Ga5P4As (space group R3m) by HSE06 → theoretical direct band gap 2.206 eV [experiment: GaP0.8As0.2 (alloy, F-43m): smallest direct gap = 2.44 eV (polycrystal, 1e+17 carriers per cm³, 300 K, electroreflectance)]
monoclinic Cl6Ge2Sr (space group C2/m) by DD-RSH-CAM → theoretical direct band gap 4.997 eV
trigonal BaTa2O6 (barium metatantalate) (space group P-31m), +1.6% biaxial strain in the (0001) plane, other dimensions held by HSE06 → theoretical direct band gap 5.730 eV [experiment: unstrained BaTa2O6 (tetragonal, P4/mbm): band gap = 3.8 eV]
Cu2CdSiS4 (space group Pmn21), at 10 GPa by r²SCAN+D3(BJ)-ATM → theoretical direct band gap 1.864 eV [experiment: Cu2CdSiS4 (orthorhombic, Pmn21) at ambient pressure: band gap = 2.45 eV]
rhombohedral Pb3Se2Te2Zn (space group R3m) by RS-DDH → theoretical direct band gap 1.357 eV
orthorhombic Hg4PbSe5 (space group Imm2) by r²SCAN+rVV10 → theoretical direct band gap 0.868 eV
monoclinic H4La4S2SeTe (space group C2/m), +0.75% biaxial strain in the (010) plane by LDA → theoretical direct band gap 1.914 eV
YBi3O4Se2 (space group Amm2), -1% biaxial strain in the (001) plane by HSE06 → theoretical direct band gap 2.611 eV
rhombohedral Al7As4PSb2 (space group R3m), on the lattice of Ga7PAs4Sb2 by AM05 → theoretical direct band gap 0.840 eV
tetragonal O6ScTaZr (space group P4_2nm) by HSE06 → theoretical direct band gap 5.118 eV
rhombohedral Ga2MgO6Si (space group R3) by HSE06 → theoretical direct band gap 5.785 eV
orthorhombic AuCaCsTe2 (space group Cmme) by r²SCANh → theoretical direct band gap 2.794 eV